First-principles data

1. oxygen chemisorbed on a one-atom-thick palladium overlayer on the (111) face of gold: the mean of r2SCAN and BEEF-vdW O adsorption energy at 1/4 ML -1.31 eV, O adsorption energy from 1/4 to 1/2 ML -0.96 eV, O adsorption energy from 1/2 to 1 ML 0.27 eV, change in work function at 1/4 ML 0.52 eV, upright O vibration at 1/4 ML 381 cm⁻¹, energy of swapping the top two layers under oxygen 0.32 eV/atom
2. adsorbed oxygen on a single-layer Co skin on Ni(111) (slab strained by +3%): r2SCAN (our DFT code, four layers) O adsorption energy at 1/4 ML -3.04 eV, O adsorption energy from 1/4 to 1/2 ML -1.99 eV
3. oxygen adlayer on Re(0001) with the second metal layer replaced by Rh: the mean of r2SCAN and BEEF-vdW O adsorption energy at 1/4 ML -3.60 eV, O adsorption energy from 1/4 to 1/2 ML -3.36 eV, O adsorption energy from 1/2 to 1 ML -3.07 eV, change in work function at 1/4 ML -0.11 eV, upright O vibration at 1/4 ML 519 cm⁻¹, energy of swapping the top two layers under oxygen 0.28 eV/atom
4. oxygen chemisorbed on a one-atom-thick technetium overlayer on the (0001) face of ruthenium: r2SCAN (VASP, free layers: 2, k points: 12, layers: 4) O adsorption energy at 1/4 ML -3.84 eV, upright O vibration at 1/4 ML 534 cm⁻¹
5. oxygen adsorbed on Os(0001): r2SCAN (our DFT code, cutoff ev: 450, free layers: 2, k points: 12, layers: 4) O adsorption energy at 1/4 ML -2.77 eV, change in work function at 1/4 ML -0.03 eV
6. oxygen on Co(0001) at +1% strain: BEEF-vdW (VASP, free layers: 2, layers: 4) O adsorption energy at 1/4 ML -2.33 eV, change in work function at 1/4 ML 0.85 eV
7. oxygen adsorbed on +5%-strained Cu(111) with a subsurface Pd layer: r2SCAN (our DFT code, four layers) O adsorption energy at 1/4 ML -2.26 eV
8. adsorbed oxygen on a single-layer Re skin on Tc(0001) (slab strained by +1.8%): the mean of r2SCAN and BEEF-vdW O adsorption energy at 1/4 ML -3.59 eV, energy of swapping the top two layers under oxygen -0.21 eV/atom
9. oxygen on a monolayer of Mo on Ag(111): the mean of r2SCAN and BEEF-vdW O adsorption energy at 1/4 ML -4.70 eV, O adsorption energy from 1/4 to 1/2 ML -4.58 eV, O adsorption energy from 1/2 to 1 ML -3.88 eV, change in work function at 1/4 ML -0.53 eV, upright O vibration at 1/4 ML 427 cm⁻¹, energy of swapping the top two layers under oxygen 1.7 eV/atom
10. oxygen on a monolayer of Pt on Au(111): BEEF-vdW (VASP, free layers: 2, k points: 12, layers: 4) O adsorption energy at 1/4 ML -1.37 eV
11. adsorbed oxygen on a single-layer Pd skin on Rh(111) (slab strained by +2%): r2SCAN (our DFT code, free layers: 2, k points: 12, layers: 4) O adsorption energy at 1/4 ML -1.21 eV
12. adsorbed oxygen on a single-layer Rh skin on Ir(111) (slab strained by +3%): the mean of r2SCAN and BEEF-vdW O adsorption energy at 1/4 ML -2.11 eV, change in work function at 1/4 ML 0.33 eV, energy of swapping the top two layers under oxygen 0.19 eV/atom
13. adsorbed oxygen on a single-layer Ir skin on Pd(111) (slab strained by -3%): BEEF-vdW (Quantum ESPRESSO, free layers: 3, k points: 12, layers: 6) O adsorption energy at 1/4 ML -1.95 eV, O adsorption energy from 1/4 to 1/2 ML -1.46 eV
14. oxygen on a monolayer of Rh on Os on Ru(0001) at +3% strain: r2SCAN (our DFT code, free layers: 2, k points: 12, layers: 4) O adsorption energy at 1/4 ML -1.97 eV, change in work function at 1/4 ML 1.02 eV
15. oxygen on Re(0001) at -1% strain: r2SCAN (VASP, free layers: 2, k points: 12, layers: 4, spin orbit: False) O adsorption energy at 1/4 ML -3.71 eV, upright O vibration at 1/4 ML 573 cm⁻¹
16. adsorbed oxygen on a single-layer Co skin on Rh(111) (slab strained by -4%): r2SCAN (our DFT code, free layers: 2, k points: 12, layers: 6) O adsorption energy at 1/4 ML -2.88 eV
17. oxygen chemisorbed on a one-atom-thick molybdenum overlayer on the (110) face of tungsten: the mean of r2SCAN and BEEF-vdW O adsorption energy at 1/4 ML -4.31 eV, O adsorption energy from 1/4 to 1/2 ML -4.02 eV, O adsorption energy from 1/2 to 1 ML -3.45 eV, change in work function at 1/4 ML 0.12 eV, upright O vibration at 1/4 ML 478 cm⁻¹, energy of swapping the top two layers under oxygen 0.13 eV/atom
18. oxygen on a monolayer of Fe on Fe on V(110) at -2% strain: the mean of r2SCAN and BEEF-vdW O adsorption energy at 1/4 ML -3.41 eV, O adsorption energy from 1/4 to 1/2 ML -2.32 eV, energy of swapping the top two layers under oxygen 0.00 eV/atom
19. +3%-strained Cu/Rh/Ru(0001) surface (one Cu layer) with adsorbed oxygen: the mean of r2SCAN and BEEF-vdW O adsorption energy at 1/4 ML -1.84 eV, O adsorption energy from 1/4 to 1/2 ML -0.96 eV, O adsorption energy from 1/2 to 1 ML 0.33 eV, energy of swapping the top two layers under oxygen 0.26 eV/atom
20. O on Sc(0001) under +3% strain: r2SCAN (VASP, four layers) O adsorption energy at 1/4 ML -6.86 eV, O adsorption energy from 1/4 to 1/2 ML -6.75 eV
21. oxygen adsorbed on a Ni bilayer on Cu(111) at a strain of -1%: the mean of r2SCAN and BEEF-vdW O adsorption energy at 1/4 ML -2.44 eV, energy of swapping the top two layers under oxygen 0.00 eV/atom
22. oxygen on a monolayer of Ru on Au(111): the mean of r2SCAN and BEEF-vdW O adsorption energy at 1/4 ML -3.98 eV, O adsorption energy from 1/4 to 1/2 ML -3.24 eV, O adsorption energy from 1/2 to 1 ML -2.53 eV, change in work function at 1/4 ML -0.15 eV, upright O vibration at 1/4 ML 348 cm⁻¹, energy of swapping the top two layers under oxygen 1.1 eV/atom
23. oxygen adsorbed on +8%-strained Fe(110) with a subsurface Co layer: the mean of r2SCAN and BEEF-vdW (remark: a layer is far from its own lattice) O adsorption energy at 1/4 ML -3.49 eV, energy of swapping the top two layers under oxygen 0.22 eV/atom
24. oxygen adsorbed on -2%-strained Ru(0001) with a subsurface Pd layer: the mean of r2SCAN and BEEF-vdW O adsorption energy at 1/4 ML -2.93 eV, energy of swapping the top two layers under oxygen 0.20 eV/atom